Q: What does DFT-r2SCAN give for gadolinium molybdate in P4̄2₁m, no. 113?
A: The B/G ratio is 2.03, the longitudinal sound velocity is 4.80 km s⁻¹, the transverse speed of sound is 2.62 km s⁻¹, the v_m is 2.92 km s⁻¹, the Θ_D is 336 K and the κ_ph,min is 0.83 W m⁻¹ K⁻¹.

Task: estimate the DFT-r2SCAN result for BiGaTeO6 in P-31c.
Answer: B/G ratio 2.16, longitudinal sound velocity 5.82 km s⁻¹, transverse speed of sound 3.11 km s⁻¹, v_m 3.47 km s⁻¹, Θ_D 442 K and κ_ph,min 1.2 W m⁻¹ K⁻¹

Q: What does DFT-r2SCAN give for ferroelectric perovskite cadmium titanate in Pna2₁, no. 33?
A: The B/G ratio is 2.10, the longitudinal sound velocity is 6.65 km s⁻¹, the transverse speed of sound is 3.59 km s⁻¹, the v_m is 4.00 km s⁻¹, the Θ_D is 535 K and the κ_ph,min is 1.6 W m⁻¹ K⁻¹.
In the lab, CdTiO3 (perovskite structure, Pnma) shows a longitudinal speed of sound of 7.36 km/s (polycrystal, bulk density 6.11 g/cm3). In the lab, CdTiO3 (perovskite, Pnma) shows a transverse speed of sound of 3.99 km/s (isotropic aggregate).

Q: What does DFT-r2SCAN give for Sc6IrZn5 in Cmmm (remark: metallic, and in good metals electrons carry most of the heat)?
A: The B/G ratio is 1.73, the longitudinal sound velocity is 5.22 km s⁻¹, the transverse speed of sound is 2.98 km s⁻¹, the v_m is 3.31 km s⁻¹, the Θ_D is 376 K and the κ_ph,min is 0.90 W m⁻¹ K⁻¹.

Task: estimate the DFT-r2SCAN result for Sc3Al5O12 in Ia-3d.
Answer: B/G ratio 1.73, longitudinal sound velocity 9.43 km s⁻¹, transverse speed of sound 5.39 km s⁻¹, v_m 5.99 km s⁻¹, Θ_D 829 K and κ_ph,min 2.4 W m⁻¹ K⁻¹

Q: What does r2SCAN+rVV10 give for Ba₂GeAs₂ in P2₁/c, no. 14?
A: The B/G ratio is 1.60, the longitudinal sound velocity is 3.68 km s⁻¹, the transverse speed of sound is 2.15 km s⁻¹, the v_m is 2.38 km s⁻¹, the Θ_D is 225 K and the κ_ph,min is 0.45 W m⁻¹ K⁻¹.

Q: What does r2SCAN+rVV10 give for C₅H₆N₄O in P2₁, no. 4?
A: The B/G ratio is 2.10, the longitudinal sound velocity is 4.37 km s⁻¹, the transverse speed of sound is 2.36 km s⁻¹, the v_m is 2.63 km s⁻¹, the Θ_D is 382 K and the κ_ph,min is 1.2 W m⁻¹ K⁻¹.

Q: What does DFT-r2SCAN give for rock-salt zinc oxide?
A: The B/G ratio is 2.59, the longitudinal sound velocity is 6.49 km s⁻¹, the transverse speed of sound is 3.27 km s⁻¹, the v_m is 3.67 km s⁻¹, the Θ_D is 512 K and the κ_ph,min is 1.6 W m⁻¹ K⁻¹.
In experiments on ZnO (P63mc), the longitudinal speed of sound is 6350 m/s, the transverse speed of sound is 2.73 km/s (303 K) and the Debye temperature is 416 K.

Q: What does DFT-r2SCAN give for Co₄La₈Ba in I4/m, no. 87 (remark: metallic, and in good metals electrons carry most of the heat)?
A: The B/G ratio is 2.96, the longitudinal sound velocity is 2.67 km s⁻¹, the transverse speed of sound is 1.29 km s⁻¹, the v_m is 1.45 km s⁻¹, the Θ_D is 136 K and the κ_ph,min is 0.29 W m⁻¹ K⁻¹.

Task: estimate the DFT-r2SCAN result for Zn₅Au₂Mn in I4/mmm, no. 139 (remark: metallic, and in good metals electrons carry most of the heat).
Answer: B/G ratio 2.76, longitudinal sound velocity 3.83 km s⁻¹, transverse speed of sound 1.89 km s⁻¹, v_m 2.12 km s⁻¹, Θ_D 257 K and κ_ph,min 0.70 W m⁻¹ K⁻¹

Task: estimate the DFT-r2SCAN result for ZnSiAsP in I2₁2₁2₁, no. 24.
Answer: B/G ratio 1.58, longitudinal sound velocity 6.17 km s⁻¹, transverse speed of sound 3.62 km s⁻¹, v_m 4.01 km s⁻¹, Θ_D 439 K and κ_ph,min 1.0 W m⁻¹ K⁻¹

Q: What does DFT-r2SCAN give for Ir₄CoY₂Si₃ in P4̄m2, no. 115 (remark: metallic, and in good metals electrons carry most of the heat)?
A: The B/G ratio is 2.67, the longitudinal sound velocity is 5.11 km s⁻¹, the transverse speed of sound is 2.56 km s⁻¹, the v_m is 2.87 km s⁻¹, the Θ_D is 335 K and the κ_ph,min is 0.88 W m⁻¹ K⁻¹.

Q: What does DFT-r2SCAN give for AlPtNiMn in I4̄m2, no. 119 (remark: metallic, and in good metals electrons carry most of the heat)?
A: The B/G ratio is 2.59, the longitudinal sound velocity is 5.05 km s⁻¹, the transverse speed of sound is 2.55 km s⁻¹, the v_m is 2.86 km s⁻¹, the Θ_D is 358 K and the κ_ph,min is 1.0 W m⁻¹ K⁻¹.

Q: What does r2SCAN+rVV10 give for InYSe₃ in P3m1, no. 156?
A: The B/G ratio is 2.14, the longitudinal sound velocity is 3.38 km s⁻¹, the transverse speed of sound is 1.81 km s⁻¹, the v_m is 2.02 km s⁻¹, the Θ_D is 197 K and the κ_ph,min is 0.42 W m⁻¹ K⁻¹.

Task: estimate the DFT-r2SCAN result for Al₁₅AuPt₄La₅ in I4mm, no. 107 (remark: metallic, and in good metals electrons carry most of the heat).
Answer: B/G ratio 1.95, longitudinal sound velocity 4.91 km s⁻¹, transverse speed of sound 2.71 km s⁻¹, v_m 3.02 km s⁻¹, Θ_D 329 K and κ_ph,min 0.77 W m⁻¹ K⁻¹

Q: What does DFT-r2SCAN give for NiSrPN in P4/nmm, no. 129 (remark: metallic, and in good metals electrons carry most of the heat)?
A: The B/G ratio is 1.78, the longitudinal sound velocity is 6.23 km s⁻¹, the transverse speed of sound is 3.54 km s⁻¹, the v_m is 3.93 km s⁻¹, the Θ_D is 476 K and the κ_ph,min is 1.2 W m⁻¹ K⁻¹.

Task: estimate the r2SCAN+U result for Mn₆O₅F₇ in P1, no. 1.
Answer: B/G ratio 2.09, longitudinal sound velocity 5.78 km s⁻¹, transverse speed of sound 3.13 km s⁻¹, v_m 3.49 km s⁻¹, Θ_D 460 K and κ_ph,min 1.3 W m⁻¹ K⁻¹

Q: What does DFT-r2SCAN give for Pd₄SrBa in F4̄3m, no. 216 (remark: metallic, and in good metals electrons carry most of the heat)?
A: The B/G ratio is 2.84, the longitudinal sound velocity is 3.81 km s⁻¹, the transverse speed of sound is 1.86 km s⁻¹, the v_m is 2.09 km s⁻¹, the Θ_D is 226 K and the κ_ph,min is 0.55 W m⁻¹ K⁻¹.

Q: What does DFT-r2SCAN give for Zn₂Cu₂Ba₃P₄ in P3̄m1, no. 164?
A: The B/G ratio is 1.55, the longitudinal sound velocity is 4.75 km s⁻¹, the transverse speed of sound is 2.80 km s⁻¹, the v_m is 3.10 km s⁻¹, the Θ_D is 326 K and the κ_ph,min is 0.72 W m⁻¹ K⁻¹.

Q: What does DFT-r2SCAN give for Al₉Mg₂Ca in R3̄m, no. 166 (remark: metallic, and in good metals electrons carry most of the heat)?
A: The B/G ratio is 2.42, the longitudinal sound velocity is 6.59 km s⁻¹, the transverse speed of sound is 3.40 km s⁻¹, the v_m is 3.81 km s⁻¹, the Θ_D is 425 K and the κ_ph,min is 1.0 W m⁻¹ K⁻¹.

Task: estimate the DFT-r2SCAN result for Hg₂Y in P6/mmm, no. 191 (remark: metallic, and in good metals electrons carry most of the heat).
Answer: B/G ratio 2.14, longitudinal sound velocity 3.24 km s⁻¹, transverse speed of sound 1.74 km s⁻¹, v_m 1.94 km s⁻¹, Θ_D 201 K and κ_ph,min 0.45 W m⁻¹ K⁻¹

Task: estimate the DFT-r2SCAN result for Ta₂TiC₂ in C2/c, no. 15 (remark: metallic, and in good metals electrons carry most of the heat).
Answer: B/G ratio 2.21, longitudinal sound velocity 5.73 km s⁻¹, transverse speed of sound 3.05 km s⁻¹, v_m 3.40 km s⁻¹, Θ_D 435 K and κ_ph,min 1.2 W m⁻¹ K⁻¹

Task: estimate the DFT-r2SCAN result for Pt2InSi2 in C2/m (remark: metallic, and in good metals electrons carry most of the heat).
Answer: B/G ratio 2.61, longitudinal sound velocity 4.54 km s⁻¹, transverse speed of sound 2.28 km s⁻¹, v_m 2.56 km s⁻¹, Θ_D 296 K and κ_ph,min 0.76 W m⁻¹ K⁻¹

Q: What does DFT-r2SCAN give for ZnRhNb₂ in Pmmm, no. 47 (remark: metallic, and in good metals electrons carry most of the heat)?
A: The B/G ratio is 2.72, the longitudinal sound velocity is 5.52 km s⁻¹, the transverse speed of sound is 2.74 km s⁻¹, the v_m is 3.08 km s⁻¹, the Θ_D is 366 K and the κ_ph,min is 0.98 W m⁻¹ K⁻¹.